DFT results

## Y5InAl2 (space group I4/mcm)
r²SCAN results
yttrium 4d occupation number per atom: 1.9
centre of gravity of the occupied Y 4d states with respect to the Fermi energy: -1.38 eV
indium 5s occupation number per atom: 1.2
centre of gravity of the occupied In 5s states with respect to the Fermi energy: -5.57 eV
indium 5p occupation number per atom: 2.8
centre of gravity of the occupied In 5p states with respect to the Fermi energy: -1.42 eV

## RbAu(N3)4 (space group C2/c)
r²SCAN results
rubidium 4p occupation number per atom: 6.0
centroid of the occupied Rb 4p PDOS (E_VBM = 0): -9.06 eV
gold 5d occupation number per atom: 9.1
centroid of the occupied Au 5d PDOS (E_VBM = 0): -4.00 eV
nitrogen 2p occupation number per atom: 3.2
centroid of the occupied N 2p PDOS (E_VBM = 0): -4.65 eV

## BaThI6 (space group Cc)
r2SCAN+rVV10 results
barium 5p occupation number per atom: 6.0
centroid of the occupied Ba 5p PDOS (E_VBM = 0): -12.48 eV
thorium 6d occupation number per atom: 2.3
thorium 5f occupation number per atom: 0.6
centroid of the occupied Th 5f PDOS (E_VBM = 0): -0.87 eV
iodine 5p occupation number per atom: 5.4

## Rb2ThF7 (space group C2/c)
r²SCAN results
fluorine 2p occupation number per atom: 5.5
centroid of the occupied F 2p PDOS (E_VBM = 0): -1.26 eV

## ScAgGe (space group P-62m)
r²SCAN results
scandium 3d occupation number per atom: 1.8
centre of gravity of the occupied Sc 3d states with respect to the Fermi energy: -2.20 eV
silver 4d occupation number per atom: 9.7
centre of gravity of the occupied Ag 4d states with respect to the Fermi energy: -5.64 eV
germanium 4s occupation number per atom: 1.5
centre of gravity of the occupied Ge 4s states with respect to the Fermi energy: -9.16 eV

## Hf2Ni2InSb (space group I-42d)
r²SCAN results
indium 5p occupation number per atom: 2.6
centroid of the occupied In 5p PDOS (E_VBM = 0): -2.13 eV
antimony 5s occupation number per atom: 1.5
centroid of the occupied Sb 5s PDOS (E_VBM = 0): -10.32 eV
antimony 5p occupation number per atom: 3.7
centroid of the occupied Sb 5p PDOS (E_VBM = 0): -3.73 eV

## SrMg2(AsO4)2 (space group P-1)
r²SCAN results
arsenic 4s occupation number per atom: 0.5
centroid of the occupied As 4s PDOS (E_VBM = 0): -7.90 eV
arsenic 4p occupation number per atom: 1.2
centroid of the occupied As 4p PDOS (E_VBM = 0): -4.38 eV
oxygen 2p occupation number per atom: 5.1
centroid of the occupied O 2p PDOS (E_VBM = 0): -2.09 eV

## YRh2Ga (space group R-3m)
r²SCAN results
gallium 4p occupation number per atom: 2.1
centre of gravity of the occupied Ga 4p states with respect to the Fermi energy: -3.33 eV

## Na2TlGdI6 (space group C2)
r2SCAN+rVV10 results
iodine 5p occupation number per atom: 5.4
centroid of the occupied I 5p PDOS (E_VBM = 0): -1.33 eV

## AgSbH2F8 (space group P-1)
r2SCAN+rVV10 results
silver 4d occupation number per atom: 10
centroid of the occupied Ag 4d PDOS (E_VBM = 0): -0.49 eV
antimony 5s occupation number per atom: 0.6
centroid of the occupied Sb 5s PDOS (E_VBM = 0): -9.32 eV
antimony 5p occupation number per atom: 0.8
centroid of the occupied Sb 5p PDOS (E_VBM = 0): -6.07 eV

## Hf2Pd3Hg (space group P4mm)
r²SCAN results
hafnium 5d occupation number per atom: 3.0
centre of gravity of the occupied Hf 5d states with respect to the Fermi energy: -2.76 eV
palladium 4d occupation number per atom: 9.2
centre of gravity of the occupied Pd 4d states with respect to the Fermi energy: -3.50 eV
mercury 5d occupation number per atom: 9.8
centre of gravity of the occupied Hg 5d states with respect to the Fermi energy: -8.30 eV

## Ba2MgGa3Al4 (space group P-4m2)
r²SCAN results
aluminum 3p occupation number per atom: 2.4
centre of gravity of the occupied Al 3p states with respect to the Fermi energy: -2.82 eV

## HgZnS2 (space group Pnma)
r2SCAN+rVV10 results
mercury 5d occupation number per atom: 9.9
centroid of the occupied Hg 5d PDOS (E_VBM = 0): -6.64 eV
zinc 3d occupation number per atom: 10
centroid of the occupied Zn 3d PDOS (E_VBM = 0): -6.41 eV
sulfur 3p occupation number per atom: 5.1
centroid of the occupied S 3p PDOS (E_VBM = 0): -2.75 eV

## Y8IrGa2 (space group C2/m)
r²SCAN results
gallium 4p occupation number per atom: 2.6
centre of gravity of the occupied Ga 4p states with respect to the Fermi energy: -1.68 eV

## Nb2InB (space group R-3m)
r²SCAN results
niobium 4d occupation number per atom: 4.1
centre of gravity of the occupied Nb 4d states with respect to the Fermi energy: -2.48 eV
indium 5s occupation number per atom: 1.1
centre of gravity of the occupied In 5s states with respect to the Fermi energy: -5.65 eV
indium 5p occupation number per atom: 2.1
centre of gravity of the occupied In 5p states with respect to the Fermi energy: -2.91 eV

## LaFeRhP2 (space group I-4m2)
r²SCAN results
lanthanum 5d occupation number per atom: 2.2
centre of gravity of the occupied La 5d states with respect to the Fermi energy: -2.92 eV
lanthanum 4f occupation number per atom: 0.2
centre of gravity of the occupied La 4f states with respect to the Fermi energy: -1.97 eV
iron 3d occupation number per atom: 6.8
centre of gravity of the occupied Fe 3d states with respect to the Fermi energy: -2.53 eV